First-principles data

crystal & space group & case & measured & theory & remark & result \\
\hline
CaF2-type nickel disilicide & - & Si$_\text{i}^{×}$, 24-atom host supercell, Si-rich regime & - & LDA & - & formation energy E$_{f}$ 4.33 eV \\
Al3As2P & Cmc21 & - & - & PET-OMat-S (machine-learned potential) & - & heat of formation -0.53 eV per atom \\
cubic CeO$_{8}$Zr$_{3}$ & Pm$\bar{3}$m & - & - & WC & doubtful: it includes the strain energy of another functional's geometry & heat of formation -3.46 eV per atom \\
rhombohedral ordered Ga$_{0.5}$Al$_{0.5}$N & R3m & Pb$_\text{Ga}$, 1 of 7 replaced & - & GGA-PBE & - & substitutional energy 4.40 eV \\
tetragonal Al$_{4}$CuRu (100) surface & I422 & t$_{film}$ = 5.9 Å & - & r²SCAN & - & density of states within about 0.2 eV of the Fermi energy 0.579 states/eV per atom \\
AuCuSn$_{2}$ & - & (010) surface slab, ~11 Å slab cut parallel to {0001} of the hexagonal parent structure, with Pb occupying the outermost Sn sites & - & GGA-PBEsol & - & density of states within about 0.2 eV of the Fermi energy 0.543 states/eV per atom \\
orthorhombic K$_{2}$ZrO$_{3}$ (potassium zirconate) & Pnma & He$_\text{i}^{×}$, 24 atoms per supercell & - & r²SCAN & - & displacement d$_{max}$ of the most displaced host atom 0.158 Å \\
Cd9ZnHg2S12 & Cm & - & - & PET-OMat-S (machine-learned potential) & - & speed of sound (shear waves, polycrystal) 1.894 km/s; elastic Debye temperature θ$_{D}$ 214.6 K \\
tetragonal MgRuSn$_{4}$ & I4/mcm & V$_\text{Ru}^{×}$, 24 atoms per supercell & - & GGA-PBE & - & density of states within about 0.4 eV of the Fermi energy 0.373 states/eV per atom \\
tetragonal Cu$_{2}$O$_{2}$Sr & I4$_{1}$/amd & F$_\text{O}$, 12.5% F-doped & Cu2O2Sr (I41/amd): band gap = 3.2 eV (p-type) & HSE & doubtful & computed width of the largest electronic gap close to E$_{F}$ 0.861 eV \\
As2Se3 & C2/m & neutral Se vacancy (site 1 of 3), 30-atom cell, As-rich & - & r2SCAN+rVV10 & doubtful: it includes the strain energy of another functional's geometry & formation energy E$_{f}$ 1.18 eV \\
alpha-O$_{5}$SV & - & H$_\text{i}^{×}$, 28 atoms per supercell & - & GGA-PBEsol & - & net magnetic moment of the simulation cell (spin only) 5 μ_B \\
Ba3Al3SiGe2 & R32 & (10-10) surface, 6.6 Å film & - & GGA-PBEsol & - & work function 2.81 eV \\
Ga5AlSb6 & P3m1 & - & - & r²SCAN & - & a-axis length 4.346 Å; cell length c 21.24 Å \\
thortveitite-type magnesium pyroarsenate (110) surface & - & t$_{film}$ = 15.3 Å & - & GGA-PBEsol & doubtful: the cells may differ in a second way, such as a distortion that only some of them made, so their differences needn't come from the stated change & surface energy 0.60 J/m^2 \\
rhombohedral ordered AlP$_{0.5}$Sb$_{0.5}$ (11$\bar{2}$0) surface & R3m & t$_{film}$ = 6.2 Å & - & PET-MAD-S 1.6 (machine-learned potential) & - & surface energy 0.70 J/m^2 \\
monoclinic Nb$_{2}$O$_{5}$ (niobium(V) oxide) & P2$_{1}$/m & 2D form, number of layers: 1 & Nb2O5 (phase not stated): electron affinity = 4.25 eV & HSE06@PBE & - & conduction band minimum below the vacuum level 5.62 eV \\
Mo2SeSTe2 & - & sheet & - & GGA-PBE & - & a-axis length 3.400 Å; average nearest-neighbor distance 2.548 Å; thickness t measured between outermost atomic centres 3.545 Å; average nearest-neighbor distance around S (CN = 3) 2.430 Å; average nearest-neighbor distance around Se (CN = 3) 2.566 Å \\
trigonal In$_{2}$N$_{3}$Y (10$\bar{1}$0) surface & P$\bar{3}$m1 & t$_{film}$ = 5.9 Å & - & GGA-PBE & - & average nearest-neighbor distance 2.185 Å; film thickness (nucleus to nucleus) 4.534 Å; minimum interatomic distance 2.115 Å \\
monoclinic ordered MgS$_{0.6}$Se$_{0.4}$ (010) surface & Cm & t$_{film}$ = 8.2 Å & - & r²SCAN & - & computed smallest direct gap 3.642 eV \\
SnSi5Ge6 & P3m1 & neutral Ge vacancy (site 2 of 6), 48-atom cell, from the pure elements & - & r²SCAN & doubtful: a label or description may not fit the structure that was computed & formation energy E$_{f}$ 1.39 eV \\
orthorhombic Cd$_{2}$HgSTe$_{2}$ & Imm2 & - & - & GGA-PBEsol & - & atomic volume 30.8 Å^3/atom \\
trigonal HfSSe & P3m1 & Al$_\text{Hf}$ (site 1 of 2), 1 of 8 replaced & - & HSEsol & doubtful & computed width of the largest electronic gap close to E$_{F}$ 1.046 eV; net magnetic moment of the simulation cell (spin only) 0.000 μ_B; largest atomic spin magnetic moment 0.000 μ_B \\
orthorhombic ordered In$_{0.5}$Ga$_{0.5}$P (110) surface & Pmn2$_{1}$ & t$_{film}$ = 10.7 Å & - & r²SCAN & - & surface energy 1.07 J/m^2 \\